First-principles data

When F_As in Al2AsSb (P-4m2, No. 115) (an ordered alloy) is calculated with DD-RSH-CAM (remark: a further charge may be stable), the highest stable defect charge state is 2 e and the lowest charge state that is stable is 0.00 e.